DFT results

At the r²SCAN level, hexagonal YbZnSn (space group P63mc) shows a states at the Fermi level of 0.30 per eV per atom.

At the r²SCAN level, Pt2Sb (space group C2/m) shows a states at the Fermi level of 0.50 per eV per atom.

According to r²SCAN, hexagonal Ta4GaC2As (space group P-6m2) has a states at the Fermi level of 0.28 per eV per atom.

At the r²SCAN level, La2Mg3Sn2 (space group C2/m) shows a states at the Fermi level of 0.65 per eV per atom.

At the r²SCAN level, monoclinic SrRhGa11 (space group C2/m) shows a states at the Fermi level of 0.33 per eV per atom.

According to r²SCAN, PrCr2Si2C (space group P4/mmm) has a states at the Fermi level of 0.43 per eV per atom.

According to r²SCAN, orthorhombic Sc2Rh (space group Fddd) has a states at the Fermi level of 0.76 per eV per atom.

At the r²SCAN level, hexagonal MnTa4S8 (space group P63/mmc) shows a states at the Fermi level of 0.36 per eV per atom.

According to r²SCAN, filled skutterudite PrOs4Sb12 has a states at the Fermi level of 0.58 per eV per atom.

According to r²SCAN, cubic ordered Mg0.5Zn0.5Zr3 (space group Pm-3) has a states at the Fermi level of 1.07 per eV per atom.

According to r²SCAN, tetragonal BaRu2Si2 (space group I4/mmm) has a states at the Fermi level of 0.33 per eV per atom.

According to r²SCAN, rhombohedral Ba2PdAgAl6 (space group R-3m) has a states at the Fermi level of 0.23 per eV per atom.

At the r2SCAN+rVV10 level, BaEuMnS3 (space group Cmcm) shows a states at the Fermi level of 0.24 per eV per atom.

According to r²SCAN, Pt2CuSi4 (space group R-3m) has a states at the Fermi level of 0.32 per eV per atom.

According to r²SCAN, hexagonal Fe3Ge2 (space group P-6m2) has a states at the Fermi level of 0.48 per eV per atom.

At the r²SCAN level, cubic Mn3Pd20P6 (space group Fm-3m) shows a states at the Fermi level of 0.29 per eV per atom.